Computed values

Formula & Space group & Method & Remark & Formation enthalpy [eV atom⁻¹] & experiment \\
\hline
zirconium(IV) molybdate (ZrMo$_{2}$O$_{8}$) & P-3m1, no. 164 & optB88-vdW & doubtful: it relaxed to a cell whose proportions differ from the given one's by over 8% & -2.6 & - \\
CClP & I4mm & RPA@r²SCAN & - & 0.7 & - \\
Al$_{3}$RhCu$_{2}$ & P4/mmm, no. 123 & AM05 & - & -0.5 & - \\
W$_{3}$VTa$_{2}$ & P4/mmm, no. 123 & RPA@r²SCAN & - & 0.0 & - \\
MnZrMg$_{2}$N$_{4}$ & P2/m, no. 10 & SevenNet-0 (machine-learned potential) & - & -0.9 & - \\
Pt$_{3}$Ti$_{2}$ & Cmcm, no. 63 & r²SCAN & - & -1.0 & - \\
AlHBrI & P-3m1, no. 164 & HSE06+D3(BJ) & - & -0.4 & - \\
Pd$_{2}$Ni$_{6}$Ru & Immm, no. 71 & PET-OMat-S (machine-learned potential) & - & 0.1 & - \\
Ag$_{3}$Pt$_{2}$ & I4/mmm, no. 139 & LDA & - & 0.0 & - \\
zinc-blende CdSe & F-43m & r²SCAN+D3(BJ) & - & -0.7 & CdSe (hexagonal, P63mc): formation enthalpy = -136 kJ/mol \\
hexalithium uranate (Li$_{6}$UO$_{6}$) & R-3, no. 148 & LDA & doubtful: it includes the strain energy of another functional's geometry & -2.7 & - \\
NpAs2 & P4/nmm & PET-OMat-S (machine-learned potential) & - & -0.6 & - \\
Nb3AsS6 & P21/m & rev-vdW-DF2 & - & -0.9 & - \\
MnCu4Cd5 & P4/mmm & PET-OMat-S (machine-learned potential) & - & 0.1 & - \\
BiTeF & P6$_{3}$mc, no. 186 & HSE06+D3(BJ) & - & -1.1 & - \\
CaSrNI & R-3m, no. 166 & GGA-PBEsol & - & -1.3 & - \\
Zn4HfGeO8 & C2/m & SevenNet-l3i5 (machine-learned potential) & - & -1.9 & - \\
Ga$_{3}$Li & Cmmm, no. 65 & LDA & doubtful: it includes the strain energy of another functional's geometry & -0.2 & - \\
Si$_{4}$CGe$_{3}$ & P3m1, no. 156 & HSE & - & 0.3 & - \\
GaBPAs & Pmm2, no. 25 & RPA@r²SCAN & - & -0.2 & - \\
ZnIrBa$_{2}$Se$_{6}$ & Fm-3m, no. 225 & r²SCAN & - & -0.9 & - \\
InCu$_{2}$Ni$_{2}$Sb & P-6m2, no. 187 & PET-OMat-S (machine-learned potential) & - & 0.0 & - \\
Al$_{4}$CdSb$_{4}$S & R3m, no. 160 & r²SCAN & - & -0.4 & - \\
antiperovskite Cu$_{4}$N & - & MACE-MPA-0 (machine-learned potential) & - & 0.3 & - \\